With PET-OMAD-S (machine-learned potential), we obtain for monoclinic Mg$_{5}$Se$_{2}$Te$_{3}$ in C2/m, #12 a Voigt–Reuss–Hill shear modulus of 34.22 GPa, a Hill Young's modulus E$_{H}$ of 84.77 GPa, an isotropic Poisson ratio (VRH) of 0.239, a longitudinal sound velocity v$_{l}$ (polycrystalline) of 4.618 km/s, a transverse elastic wave velocity in the polycrystal of 2.706 km/s and a θ$_{D}$ from elastic constants of 311.7 K.